{"compound": "Bi3InSe6", "space_group": "R3m", "method": "r2SCAN+rVV10", "bulk modulus [GPa]": 34}